{"formula": "CoMnSe2", "sg": "I-42d", "xc": "r2SCAN", "calculated least direct gap [eV]": 1.06}
{"formula": "monoclinic BaN3Cl", "sg": "#11", "xc": "G0W0 from r2SCAN", "calculated excess of the least direct gap over the band gap by G0W0, before the exciton [eV]": 0.16}
{"formula": "trigonal AlNi2RbO6", "sg": "#162", "xc": "r2SCAN+rVV10", "volume [Å³ per atom]": 13.4}
{"formula": "γ-manganese dioxide", "sg": "#12", "case": "start: HSE06", "xc": "spin-polarised G0W0 from HSE06", "margin from the conduction edge up to the lowest empty d level by G0W0 from HSE06 [eV]": 0.00}
{"formula": "Ba2MoO4", "sg": "I4/mmm", "xc": "PBEsol+DMFT at 600 K", "magnetic ions' share of the states at the poorer edge of the gap by DMFT, taken as 0 if there is no gap or a wide band sets it [%]": 0.0}
{"formula": "orthorhombic CrCsS2", "sg": "#71", "xc": "r2SCAN+rVV10", "density [g/cm³]": 3.55, "energy above competing phases [meV/atom]": 77, "cohesive energy [eV/atom]": 3.82}
{"formula": "orthorhombic V2USrO6", "sg": "#31", "xc": "r2SCAN", "largest atomic moment [μB]": 1.69, "magnetisation [T]": 0.00, "lead of parallel spins over the best other order [meV per magnetic atom]": -8}
{"formula": "SrRh2Cu3", "sg": "P6/mmm", "xc": "r2SCAN", "energy above competing phases [meV/atom]": -5, "states at Fermi level [per eV per atom]": 0.63}
{"formula": "Sc2NbB6", "sg": "P6/mmm", "xc": "r2SCAN", "magnetic moment [μB per atom]": 0.00}
{"formula": "Tm3Sc4S8", "sg": "R-3m", "xc": "PBE", "remark": "4f levels left out", "calculated band gap [eV]": 0.00}
{"formula": "hexagonal RhGdSi", "sg": "#187", "xc": "PBE", "magnetic moment [μB per atom]": 0.00}
{"formula": "orthorhombic Pd4Ag3O12", "sg": "#71", "xc": "PBEsol", "formation energy [eV per atom]": -0.27}
{"formula": "tetragonal BeGeV2O8", "sg": "#81", "xc": "DD-r2SCANH with spin-orbit coupling", "calculated band gap [eV]": 6.90}
{"formula": "BeSiN2", "sg": "Cm", "xc": "HSE06", "calculated least direct gap [eV]": 5.49, "density [g/cm³]": 3.27, "expt.": "BeSiN2 (wurtzite, P63mc): density 3.24 g/cm³ (calculated from lattice parameters, X-ray)"}
{"formula": "orthorhombic Pt5Ni7Ge6", "sg": "#38", "case": "no spin", "xc": "r2SCAN", "formation energy [eV per atom]": -0.32}
{"formula": "tetragonal Ir5Ta4P5", "sg": "#82", "xc": "r2SCAN", "formation energy [eV per atom]": -0.59}